At the r2SCAN+rVV10 level, Rh_2 on fully CH3-terminated Si(111) (one CH3 on each top Si atom) (lowest-energy structure found, unreacted with the surface) (remark: this method missed its lab check; may include a change of the surface itself; rests on an intact structure that is metastable against reacting with the surface) shows an excess energy per atom relative to the bulk metal of 3.61 eV and an Eb = (E_slab + n E_atom − E_cluster/slab)/n of 2.17 eV.

At the rev-vdW-DF2 level, a 6-atom Rh cluster on α-cristobalite SiO2(101) with 2.4 OSiMe3 and 2.4 OH per nm² (lowest form found, unreacted with the surface) (remark: the same calculation in r2SCAN+rVV10 missed its lab check; may include a change of the surface itself; an atom lies within the surface) shows an excess energy per atom relative to the bulk metal of 2.56 eV and an Eb = (E_slab + n E_atom − E_cluster/slab)/n of 3.55 eV.